ordered Ge0.2Si0.8 (R-3m, rhombohedral), (0001) in-plane biaxial strain of -0.5% by PBE → volume 20.8 Å³ per atom
Co5Zn8 (I-43m) by PET-OMat-S (machine-learned potential) → volume 12.8 Å³ per atom
ordered Sn1.5GeSi0.5N4 (Pm, monoclinic), under biaxial strain of +2% in the (001) plane, other dimensions fixed by PBE0@PBE → calculated band gap 2.73 eV
zinc-blende Si0.5Ge0.5 (F-43m, cubic), shear strain of +1.8% between the [110] and [001] directions by PBE0 → calculated smallest direct gap 3.136 eV
SbI3 (P63, hexagonal), -1.2% uniaxial deformation along [11-20] by rev-vdW-DF2 → mean electron mass 0.42 electron masses
Ti3Ru5RhAl3 (P4mm, tetragonal) by PET-OMat-S (machine-learned potential) → lowest optical phonon at the zone centre (negative if imaginary) 59.59 cm⁻¹
ordered PtIn1.5Ga0.5 (P-4m2, tetragonal) by MACE-MPA-0 (machine-learned potential) → volume 21.7 Å³ per atom
VCr3Si4 (R3, rhombohedral) by PW91 → energy of formation -0.28 eV per atom
NaMnSb4 (Pnma, orthorhombic) by PBE → volume 28.1 Å³ per atom
Zn2ZrTiO6 (C2/m), +1% biaxial strain in the (001) plane by rigid-ion Morse (force field) → volume 12.6 Å³ per atom
1T-TiSe2 by LDA (remark: without LO-TO splitting) → top optical phonon 317 cm⁻¹
MgCdZn2S4 (P3m1) by r²SCAN+D3(BJ) → calculated band gap 2.09 eV